DFT results

Task: estimate the HSE06 result for MgBeZn₂Se₄ [Aem2].
Answer: formation energy -1.00 eV/atom

Q: What does HSE06 give for SnHg3S4 [P-43m] (-1% biaxial strain in the (001) plane)?
A: The calculated smallest direct gap is 1.622 eV, the energy relative to the unstrained cell is 0.645 meV/atom and the mean in-plane stress, positive in tension is -0.372 GPa.

Task: estimate the HSE06 result for Rb2AgAsF6 [Fm-3m] (on the lattice of Rb2AgRuF6).
Answer: calculated smallest direct gap 4.691 eV

Q: What does PBEsol give for PbMg₂Cl₆ [P3̄1m]?
A: The volume is 24.6 Å³/atom.

Task: estimate the PBEsol result for MgSnF6 [P4/mmm] (P4/mmm order with 67% unlike pairs).
Answer: calculated band gap 2.99 eV

Task: estimate the optB88-vdW result for 2H-TaS₂ [P6₃/mmc] (under biaxial strain of +0.5% in the (0001) plane).
Answer: calculated band gap 0.00 eV

Task: estimate the r2SCAN result for Cs2SnF6 [Fm-3m].
Answer: calculated smallest direct gap 6.686 eV

Task: estimate the r2SCAN result for RhCu₇ [P6̄m2] (under 2.5 GPa pressure).
Answer: change in volume -1.662 %

Q: What does B3PW91 give for Ga₂SnI₆ [R3]?
A: The calculated smallest direct gap is 3.042 eV.

In the lab, Nb4N3 (I4/mmm) shows a = 4.386, c = 8.683 Å (γ). In the lab, NbN0.75 (alloy, γ, I4/mmm) shows a density of 8.32 g/cm³ (pycnometric).
Task: estimate the r2SCAN result for tetragonal Nb₄N₃.
Answer: lattice constant a 4.395 Å, lattice constant c 8.615 Å, density 8.256 g/cm³, mean distance to the nearest neighbour 2.173 Å, shortest distance from Nb to its first shell of neighbours 2.154 Å and longest distance from Nb to its first shell of neighbours 2.236 Å

Task: estimate the MACE-MPA-0 (machine-learned potential) result for CsAlCl₂Br₂ [R3m].
Answer: volume 31.0 Å³/atom

Q: What does vdW-DF2 give for Pd2TeSe3 [Pc]?
A: The density of states within about 0.4 eV of the Fermi level is 0.578 states/eV per atom.

Q: What does rev-vdW-DF2 give for AgAuS [Ima2]?
A: The onset of strong absorption (10 per μm) is 1.498 eV, the reflectance at 589 nm is 33.41 %, the refractive index at 589 nm is 3.432, the extinction coefficient at 589 nm is 0.986, the refractive index at 193 nm is 1.611 and the extinction coefficient at 193 nm is 1.606.

In experiments on Cu2MnSn (Fm-3m), the saturation moment per atom is 1.02 μB (printed as average moment per Mn atom).
Q: What does r2SCAN give for L21 Cu₂MnSn (parallel (FM) spin order)?
A: The net magnetic moment is 1.03 μB/atom.

Task: estimate the PBEsol result for VFe2Pd6 [Fmmm] (-3% uniaxial strain along [001]) (remark: doubtful).
Answer: volume 13.6 Å³/atom

Task: estimate the MVS result for LuScMn₄C₄ [F222] (+3.6% equibiaxial strain in (001), other strain components zero).
Answer: density of states within about 0.2 eV of the Fermi level 0.792 states/eV per atom